First-principles data

formula & symmetry & system & theory & remark & result \\
\hline
decomposition of surface-bound Ta(CO)$_{4}$ to surface-bound Ta(CO)$_{3}$ and CO on silicon-terminated TaSi$_{2}$(10$\bar{1}$2) & - & - & RPBE//rev-vdW-DF2 & this method puts whole depositions too far uphill; the surface itself rearranges & reaction energy with each species adsorbed separately -1.00 eV \\
gaseous GeH2(AsH3) & - & name: (arsine)dihydridogermanium & ωB97M-V//ωB97X-D3(BJ) & - & Ge 4p contribution to the orbital from which the electron is removed in vertical ionisation 56 %; Ge 4s contribution to the orbital from which the electron is removed in vertical ionisation 22 %; H 1s contribution to the orbital from which the electron is removed in vertical ionisation 18 %; √⟨r²⟩ of the orbital emptied upon vertical ionization 1.7 Å \\
reaction 1/2 [RhCl(CO)2]2(g) → Rh(s) + 2 CO(g) + Cl(g) & - & - & r2SCAN+rVV10//rev-vdW-DF2 & this method missed its lab check, putting depositions too far uphill & electronic contribution to the reaction energy 4.02 eV; ΔG at 200 °C with each gas at 1 bar 2.34 eV; ΔG at 300 °C with each gas at 1 bar 2.02 eV; ΔG at 400 °C with each gas at 1 bar 1.70 eV \\
3C-SiC & F$\bar{4}$3m, No. 216 & zirconium-for-carbon substitution (ZrC), neutral, Zr relaxed off the site, like an interstitial beside a vacancy, 1e20 defects/cm³ & HSE06 (partly with r2SCAN force constants) + T-matrix and Boltzmann transport & the same calculation in r2SCAN missed its lab check; may not be converged in the phonon mesh; from a small supercell, whose images affect the defect strongly & LTC at 300 K with the defect modelled solely by its mass difference ΔM 221 W/(m·K); phonon thermal conductivity at 300 K with defect-induced force-constant changes but no mass difference 198 W/(m·K) \\
the aqueous cleavage of the Si-O bond of Si(C2H5)(OH)2-OSiH3 (a cluster model of a low-k film or a silane's monolayer) by HF with H3O⁺ & - & 3 further explicit waters, etchant at 1 mol/L, its parts already together, associative path & PBE0-D3(BJ)/SMD//B3LYP-D4 & this method missed its lab check & maximum Gibbs energy rise from the reactants or any minimum to a later transition state at 25 °C 66.7 kJ mol⁻¹; log10 of the reaction rate per bond in 1/s from the Eyring equation at 25 °C with the preassociated etchant complex at 1 M 1.1 \\
lone Zr atom on a one-layer-thick, defect-free h-BN membrane without a substrate & - & - & r2SCAN+rVV10 & this method missed its lab check & −ΔE$_{ads}$ at the most stable site, relative to the free atom 1.01 eV; penetration transition-state energy vs. free atom 4.41 eV; formation energy at the most stable site, referenced to bulk Zr 4.94 eV; relative energy of the pass-through transition state (zero: Zr atom in its bulk) 10.37 eV \\
Al segregant at the Ta-terminated Mo(110)/WC-type TaN(0001) coincidence interface & - & one solute atom per 1.05 nm², matched at 15:14 surface cells, rotated by 0.4°, TaN strained by 1.4% and -0.7% & DFT (r2SCAN) & not checked against measurements; an idealized interface, with no sites tried inside the TaN; the host has moments that may be an artifact & free-surface segregation energy, solute on the TaN fracture surface, referenced to a substitutional site in bulk molybdenum (negative if bound) 0.14 eV \\
gas-phase EI fragmentation SiHBr$_{2}$ + e⁻ → [SiHBr]⁺ + Br + 2e⁻ & - & - & r2SCAN-D4//ωB97X-D3(BJ) & not checked against measurements & thermodynamic threshold (T = 0 K) 11.76 eV \\
amorphous HfO$_{2}$ with 6.7 OH/nm² & - & reaction O-[C6H11]* + HfCl4 → O-HfCl3* + [C6H11]Cl at a full inhibitor layer of 3-hexyne (bound by hexyne + H* → C6H11*; 2.5 per nm²), less one molecule per cell,, 1.19 nm² cell, gas at 10 Pa & transition-state theory on ωB97M-V//r2SCAN+rVV10 & not checked against measurements; one patch of a glass that a learned potential made; with estimated vibrations & log k (base 10, k in s⁻¹) for the surface reaction from the adsorbed state at 250 °C -7.3 \\
monoclinic ZrO$_{2}$ & P2$_{1}$/c, No. 14 & chromium-for-zirconium substitution (CrZr), net spin 2 μB at charge 0 and 3 μB at charge -1 & HISS & such values missed their lab check & vertical transition energy for radiative electron capture, initial charge state 0 3.03 eV; E$_{abs}$ for electron photoemission to the conduction band from q = -1 (vertical) 5.66 eV \\
methylated a-SiO$_{2}$ (SiOCH model) with 2.8 Si-CH$_{3}$ and 1.4 OH per nm² & - & reaction [C4H10O3P]* + Ru(tmm)(CO)3 → [C4H10O3P]Ru(tmm)(CO)2* + CO (Ru(tmm)(CO)3 = tricarbonyl(trimethylenemethane)ruthenium) at a full inhibitor layer of butylphosphonic acid (bound by BuPO3H2 + OH* → PC4H10O3* + H2O; 0.7 per nm²), 1.45 nm² cell, gas at 10 Pa & transition-state theory on HSE06-D3(BJ)//r2SCAN+rVV10 & not checked against measurements; an unconfirmed saddle; one patch of a glass that a learned potential made; the slab may have a lower form; with estimated vibrations & base-10 logarithm of the per-site net rate in s⁻¹ at 150 °C, assuming no competing reactions -16.8; base-10 logarithm of the per-site net rate in s⁻¹ at 250 °C, assuming no competing reactions -13.7; base-10 logarithm of the per-site net rate in s⁻¹ at 350 °C, assuming no competing reactions -11.5 \\
bare CoSi2(111), ending in a Si-Co-Si trilayer & - & O atom (bonded to C and Si) of intact adsorbed Si(OEt)4, coverage 0.91 per nm² & r2SCAN ΔSCF on r2SCAN+rVV10 geometries & its lab check passed, but had no case like this; the hole is probably overscreened in this small cell & O 1s core-electron binding energy (CEBE) from E$_{F}$ on a scale anchored to one measured line 532.43 eV \\
amorphous mixed oxide of indium, gallium and zinc in the atomic proportions 1:2:1 & - & In atom (neighbours O at 2.11, 2.12, 2.16, 2.16 and 2.21 Å; nearest metal Zn at 3.12 Å; 3.65 Å from the defect) at an O vacancy holding one H (charge 0; as H on metal; the missing O was bonded to 3 In and 1 Ga; nearest metals Ga at 2.2 Å, In at 2.4 Å, In at 2.5 Å, In at 2.6 Å and Zn at 3.1 Å) & DFT (r2SCAN) & a learned potential made the glass; it may ionize in a larger cell; this form is never the stable one in HSE06 & N$_{s}$↑ − N$_{s}$↓ in the atom's PAW sphere 0.003 electrons; p-orbital spin population in the atom's PAW sphere 0.000 electrons; on-site d spin population (PAW sphere) 0.000 electrons \\
gas-phase dissociative electron attachment e⁻ + AlH2Ph → AlH2 + Ph⁻ & - & - & ωB97M-V//ωB97X-D3(BJ) & not checked against measurements & thermodynamic threshold (T = 0 K) 2.93 eV \\
a-In-Zn-O (cation ratio In:Zn = 1:2) & - & O vacancy holding one H (charge -1; with two electrons trapped on metals) & DFT (r2SCAN) & not checked against measurements; a learned potential made the glass; without the cell's charged background, about 0.2 eV higher per unit of positive charge; with the core hole its sign may differ; most sites may ionize in a larger cell; most sites are probably less stable than at charge +1 & initial-state O 1s binding energy shift (averaged over O atoms within 4 Å of the defect, relative to the same atoms in the defect-free structure, mean of 4 sites) -0.01 eV; minimum over 4 defect sites of the mean initial-state O 1s core-level binding-energy shift of O atoms within 4 Å of the defect, relative to the same atoms without the defect -0.11 eV; initial-state O 1s binding energy shift (averaged over O atoms within 4 Å of the defect, relative to the same atoms in the defect-free structure, maximum of 4 sites) 0.07 eV \\
solid C8H28N8Si (SMILES CN(C)N[Si](NN(C)C)(NN(C)C)NN(C)C) & - & molecular crystal, space group P2/c, 4 formula units per primitive cell & rev-vdW-DF2 & this method missed its lab check on differences between like compounds; this functional's sublimation energies depend on the pseudopotentials & sublimation energy at 0 K without ZPE 123.8 kJ mol⁻¹; subl. enthalpy (298 K, ΔE$_{static}$ − 2RT approximation) 118.9 kJ mol⁻¹; static sublimation energy without molecular relaxation 127.9 kJ mol⁻¹; molecular relaxation energy (gas-phase minimum minus isolated molecule at its crystal geometry) -4.1 kJ mol⁻¹ \\